Calculated properties

Formula & Case & Functional & Remark & Mean initial-state chemical shift in O 1s binding energy with respect to the same sites in the defect-free host [eV] \\
\hline
amorphous In-Zn oxide (In:Zn = 1:2) & 8 non-hydroxyl O atoms (those within 4 Å of the defect) at interstitial H (charge +1; as a hydroxyl; nearest metals Zn at 2.3 Å, Zn at 2.4 Å, Zn at 2.6 Å, Zn at 2.6 Å and Zn at 2.6 Å) & DFT (r2SCAN) & not checked against measurements; a learned potential made the glass; without the cell's charged background, about 0.2 eV higher per unit of positive charge & 0.19 \\
amorphous oxide with a metal composition of In:Ga:Zn = 1:1:4 & 12 O atoms (those within 4 Å of the defect) at interstitial H (charge -1; as H on metal; nearest metals Zn at 1.6 Å, Ga at 2.2 Å, Ga at 2.6 Å, Ga at 3.0 Å and Zn at 3.1 Å) & DFT (r2SCAN) & not checked against measurements; a learned potential made the glass; usually not the lowest form at this charge; includes a lasting rearrangement of the glass; without the cell's charged background, about 0.2 eV higher per unit of positive charge & -0.17 \\
amorphous oxide with a metal composition of In:Ga:Zn = 3:2:1 & 12 non-hydroxyl O atoms (those within 4 Å of the defect) at interstitial H (charge +1; as a hydroxyl; nearest metals Zn at 2.3 Å, In at 2.4 Å, In at 2.6 Å, In at 2.7 Å and In at 3.5 Å) & DFT (r2SCAN) & not checked against measurements; a learned potential made the glass; without the cell's charged background, about 0.2 eV higher per unit of positive charge & 0.15 \\
amorphous oxide with a metal composition of In:Ga:Zn = 1:4:1 & 15 O atoms (those within 4 Å of the defect) at an O vacancy holding one H (charge -1; as H on metal; the missing O was bonded to 1 In, 1 Ga and 2 Zn; nearest metals Zn at 1.9 Å, Zn at 2.0 Å, Ga at 2.2 Å, In at 2.2 Å and Ga at 3.4 Å) & DFT (r2SCAN) & not checked against measurements; a learned potential made the glass; metals trap two of the electrons, and in HSE06 such forms are almost never as stable as charge +1; includes a lasting rearrangement of the glass; without the cell's charged background, about 0.2 eV higher per unit of positive charge & 0.04 \\
amorphous oxide of In and Ga in the atomic ratio 1:2 & 13 non-hydroxyl O atoms (those within 4 Å of the defect) at interstitial H (charge -1; as a hydroxyl; nearest metals Ga at 2.4 Å, Ga at 2.6 Å, In at 2.7 Å, Ga at 2.9 Å and In at 2.9 Å) & DFT (r2SCAN) & not checked against measurements; a learned potential made the glass; metals trap two of the electrons, and in HSE06 such forms are almost never as stable as charge +1; includes a lasting rearrangement of the glass; without the cell's charged background, about 0.2 eV higher per unit of positive charge & 0.05 \\
Ga2O3 in the amorphous state & 19 O atoms (those within 4 Å of the defect) at an O vacancy holding two H (charge 0; as two H on metals; the missing O was bonded to 3 Ga; nearest metals Ga at 1.9 Å, Ga at 2.2 Å, Ga at 2.6 Å, Ga at 2.7 Å and Ga at 2.9 Å) & DFT (r2SCAN) & not checked against measurements; a learned potential made the glass & -0.01 \\
amorphous oxide of In and Ga in the atomic ratio 2:1 & 12 O atoms (those within 4 Å of the defect) at an O vacancy (charge +2; the missing O was bonded to 2 In and 2 Ga; nearest metals In at 2.1 Å, Ga at 2.2 Å, In at 2.2 Å, Ga at 2.5 Å and Ga at 3.7 Å) & DFT (r2SCAN) & not checked against measurements; a learned potential made the glass; without the cell's charged background, about 0.2 eV higher per unit of positive charge & 0.35 \\
melt-quenched amorphous InGaZnO4 (quench rate 270 K/ps) & 10 non-hydroxyl O atoms (those within 4 Å of the defect) at interstitial H (charge +1; as a hydroxyl; nearest metals Zn at 2.3 Å, Zn at 2.6 Å, In at 2.7 Å, Ga at 2.7 Å and Zn at 2.7 Å) & DFT (r2SCAN) & not checked against measurements; a learned potential made the glass; without the cell's charged background, about 0.2 eV higher per unit of positive charge & 0.14 \\